Computed values

PBE+D3(BJ) gives CdBr2 (space group P63mc) a lowest optical phonon at the zone centre (negative if imaginary) of 20.31 cm⁻¹, a mean electronic relative permittivity of 4.198, a long-wavelength refractive index (mean over directions) of 2.049 and a birefringence (extraordinary less ordinary index) of -0.173. As measured, CdBr2 (R-3m) has a refractive index of 2.027 (at 589 nm, middle principal value). MACE-MPA-0+D3(BJ) (machine-learned potential) gives trigonal Se (-1.2% (0001) biaxial strain) (remark: doubtful: it relaxed to a cell whose proportions differ from the given one's by over 8%) a lowest optical phonon at the zone centre (negative if imaginary) of 85.83 cm⁻¹. DFT (PBEsol) gives ScInO3 (space group No. 12) (2.5 GPa) a lowest optical phonon at the zone centre (negative if imaginary) of 56.37 cm⁻¹, a mean electronic relative permittivity of 4.600 and a long-wavelength refractive index (mean over directions) of 2.145. DFT (PBEsol) predicts that PtMoSi (space group No. 216) has a lowest optical phonon at the zone centre (negative if imaginary) of 219.8 cm⁻¹.